Computed values

DFT-r2SCAN predicts that TmMn$_4$Al$_8$ (I4/mmm) (remark: With all its spins parallel, the crystal lies 28 meV per spin above this order in r2SCAN, which is far less than in the model. So its spins don't follow the model, and none of these values can be relied on) has a mean spins with what they induce (Mn) of 2.48 μB.